DFT results

According to r2SCAN, of the electrons alone, at long wavelengths, perovskite BaZrS3 (Pnma, no. 62) has a birefringence of 0.022 and a refractive index of 2.879.

At the r2SCAN, of the electrons alone, at long wavelengths level, ZnBr3Cl (C2/c, no. 15) shows a birefringence of 0.737 and a refractive index of 1.980.

According to r2SCAN, of the electrons alone, at long wavelengths, defect chalcopyrite ZnIn2Se4 has a birefringence of 0.007 and a refractive index of 2.623.

At the r2SCAN, of the electrons alone, at long wavelengths level, LuTeI (P3m1, no. 156) shows a birefringence of 0.364 and a refractive index of 2.421.